Simulation summary

Task: estimate the r2SCAN result for TaAs (tantalum arsenide) [P-6m2].
Answer: interband imaginary permittivity ε″ at 0.5 eV 16, interband imaginary permittivity ε″ at 0.75 eV 19, interband imaginary permittivity ε″ at 1 eV 18, interband imaginary permittivity ε″ at 1.25 eV 18, interband imaginary permittivity ε″ at 1.5 eV 20 and interband imaginary permittivity ε″ at 2 eV 23

Q: What does r2SCAN give for intermetallic Nb6MoIr [Amm2]?
A: The interband imaginary permittivity ε″ at 0.5 eV is 112, the interband imaginary permittivity ε″ at 0.75 eV is 84, the interband imaginary permittivity ε″ at 1 eV is 70, the interband imaginary permittivity ε″ at 1.25 eV is 49, the interband imaginary permittivity ε″ at 1.5 eV is 39 and the interband imaginary permittivity ε″ at 2 eV is 29.

Q: What does r2SCAN give for Zr5Al3P (zirconium aluminum phosphide) [P63/mcm]?
A: The interband imaginary permittivity ε″ at 3 eV is 12 and the interband imaginary permittivity ε″ at 5 eV is 9.9.

Q: What does r2SCAN give for intermetallic Y2Rh4Sn3 [Cmce]?
A: The interband imaginary permittivity ε″ at 0.5 eV is 66, the interband imaginary permittivity ε″ at 0.75 eV is 51, the interband imaginary permittivity ε″ at 1 eV is 37, the interband imaginary permittivity ε″ at 1.25 eV is 28, the interband imaginary permittivity ε″ at 1.5 eV is 22 and the interband imaginary permittivity ε″ at 2 eV is 18.

Task: estimate the r2SCAN result for YbAuSb (ytterbium gold antimonide) [P63mc].
Answer: interband imaginary permittivity ε″ at 0.5 eV 25, interband imaginary permittivity ε″ at 0.75 eV 21, interband imaginary permittivity ε″ at 1 eV 18, interband imaginary permittivity ε″ at 1.25 eV 15, interband imaginary permittivity ε″ at 1.5 eV 12 and interband imaginary permittivity ε″ at 2 eV 14

Task: estimate the r2SCAN result for intermetallic ScZr2Au6 [C2/m].
Answer: interband imaginary permittivity ε″ at 3 eV 12 and interband imaginary permittivity ε″ at 5 eV 14

Q: What does r2SCAN give for La2RhIr4Ge3 (lanthanum rhodium iridium germanide) [P-4m2]?
A: The interband imaginary permittivity ε″ at 0.5 eV is 67, the interband imaginary permittivity ε″ at 0.75 eV is 34, the interband imaginary permittivity ε″ at 1 eV is 32, the interband imaginary permittivity ε″ at 1.25 eV is 33, the interband imaginary permittivity ε″ at 1.5 eV is 30 and the interband imaginary permittivity ε″ at 2 eV is 17.

Q: What does r2SCAN give for ScRuIrSi2 (scandium ruthenium iridium silicide) [I-4m2]?
A: The interband imaginary permittivity ε″ at 0.5 eV is 15, the interband imaginary permittivity ε″ at 0.75 eV is 31, the interband imaginary permittivity ε″ at 1 eV is 30, the interband imaginary permittivity ε″ at 1.25 eV is 9.2, the interband imaginary permittivity ε″ at 1.5 eV is 8.9 and the interband imaginary permittivity ε″ at 2 eV is 16.

Task: estimate the r2SCAN result for Cu8Ge (copper germanide) [I4/mmm].
Answer: interband imaginary permittivity ε″ at 0.5 eV 112, interband imaginary permittivity ε″ at 0.75 eV 68, interband imaginary permittivity ε″ at 1 eV 27, interband imaginary permittivity ε″ at 1.25 eV 15, interband imaginary permittivity ε″ at 1.5 eV 10 and interband imaginary permittivity ε″ at 2 eV 6.7

Q: What does r2SCAN give for intermetallic Nb2IrAu [P4/mmm]?
A: The interband imaginary permittivity ε″ at 0.5 eV is 60, the interband imaginary permittivity ε″ at 0.75 eV is 48, the interband imaginary permittivity ε″ at 1 eV is 47, the interband imaginary permittivity ε″ at 1.25 eV is 40, the interband imaginary permittivity ε″ at 1.5 eV is 27 and the interband imaginary permittivity ε″ at 2 eV is 23.

Task: estimate the r²SCAN+rVV10 result for Th6PSe3S2 [C2/m].
Answer: interband imaginary permittivity ε″ at 0.5 eV 49, interband imaginary permittivity ε″ at 0.75 eV 52, interband imaginary permittivity ε″ at 1 eV 38, interband imaginary permittivity ε″ at 1.25 eV 21, interband imaginary permittivity ε″ at 1.5 eV 11 and interband imaginary permittivity ε″ at 2 eV 5.0

Task: estimate the r2SCAN result for intermetallic LaMg3Al2 [Immm].
Answer: interband imaginary permittivity ε″ at 0.5 eV 40, interband imaginary permittivity ε″ at 0.75 eV 43, interband imaginary permittivity ε″ at 1 eV 40, interband imaginary permittivity ε″ at 1.25 eV 38, interband imaginary permittivity ε″ at 1.5 eV 38 and interband imaginary permittivity ε″ at 2 eV 33

Task: estimate the r2SCAN result for intermetallic MgZn2Al6 [C2/m].
Answer: interband imaginary permittivity ε″ at 0.5 eV 206, interband imaginary permittivity ε″ at 0.75 eV 82, interband imaginary permittivity ε″ at 1 eV 40, interband imaginary permittivity ε″ at 1.25 eV 28, interband imaginary permittivity ε″ at 1.5 eV 25 and interband imaginary permittivity ε″ at 2 eV 32

Task: estimate the r2SCAN result for intermetallic Y2Au6In [P-3m1].
Answer: interband imaginary permittivity ε″ at 3 eV 6.3 and interband imaginary permittivity ε″ at 5 eV 7.6

Task: estimate the r2SCAN result for LaPdO3 (lanthanum palladium oxide) [R-3c].
Answer: interband imaginary permittivity ε″ at 3 eV 3.3 and interband imaginary permittivity ε″ at 5 eV 3.4

Q: What does r2SCAN give for intermetallic Cu2AuZn2 [C2/m]?
A: The interband imaginary permittivity ε″ at 0.5 eV is 67, the interband imaginary permittivity ε″ at 0.75 eV is 31, the interband imaginary permittivity ε″ at 1 eV is 31, the interband imaginary permittivity ε″ at 1.25 eV is 23, the interband imaginary permittivity ε″ at 1.5 eV is 9.8 and the interband imaginary permittivity ε″ at 2 eV is 4.1.

Q: What does r2SCAN give for Mg2CuGe2 [C2/m]?
A: The interband imaginary permittivity ε″ at 3 eV is 25 and the interband imaginary permittivity ε″ at 5 eV is 7.0.

Q: What does r2SCAN give for intermetallic TaPt3Al2 [P4/mmm]?
A: The interband imaginary permittivity ε″ at 0.5 eV is 44, the interband imaginary permittivity ε″ at 0.75 eV is 41, the interband imaginary permittivity ε″ at 1 eV is 32, the interband imaginary permittivity ε″ at 1.25 eV is 26, the interband imaginary permittivity ε″ at 1.5 eV is 23 and the interband imaginary permittivity ε″ at 2 eV is 14.

Task: estimate the r2SCAN result for intermetallic NiAuAl4 [P4/mmm].
Answer: interband imaginary permittivity ε″ at 0.5 eV 48, interband imaginary permittivity ε″ at 0.75 eV 56, interband imaginary permittivity ε″ at 1 eV 21, interband imaginary permittivity ε″ at 1.25 eV 12, interband imaginary permittivity ε″ at 1.5 eV 7.0 and interband imaginary permittivity ε″ at 2 eV 3.5

Q: What does r2SCAN give for La2Ir4Ge3As [P-4m2]?
A: The interband imaginary permittivity ε″ at 0.5 eV is 40, the interband imaginary permittivity ε″ at 0.75 eV is 38, the interband imaginary permittivity ε″ at 1 eV is 35, the interband imaginary permittivity ε″ at 1.25 eV is 33, the interband imaginary permittivity ε″ at 1.5 eV is 22 and the interband imaginary permittivity ε″ at 2 eV is 15.

Q: What does r2SCAN give for intermetallic Pd5AuBi4 [I4]?
A: The interband imaginary permittivity ε″ at 3 eV is 12 and the interband imaginary permittivity ε″ at 5 eV is 5.2.

Task: estimate the r²SCAN+rVV10 result for Ba2RhSbN [P4/mmm].
Answer: interband imaginary permittivity ε″ at 3 eV 8.0 and interband imaginary permittivity ε″ at 5 eV 5.3

Q: What does r2SCAN give for GaHfTe (gallium hafnium telluride) [P4/nmm]?
A: The interband imaginary permittivity ε″ at 0.5 eV is 19, the interband imaginary permittivity ε″ at 0.75 eV is 24, the interband imaginary permittivity ε″ at 1 eV is 20, the interband imaginary permittivity ε″ at 1.25 eV is 15, the interband imaginary permittivity ε″ at 1.5 eV is 12 and the interband imaginary permittivity ε″ at 2 eV is 8.5.

Q: What does r2SCAN give for intermetallic La2AgAu3Zn4 [P-4m2]?
A: The interband imaginary permittivity ε″ at 0.5 eV is 103, the interband imaginary permittivity ε″ at 0.75 eV is 60, the interband imaginary permittivity ε″ at 1 eV is 37, the interband imaginary permittivity ε″ at 1.25 eV is 25, the interband imaginary permittivity ε″ at 1.5 eV is 17 and the interband imaginary permittivity ε″ at 2 eV is 12.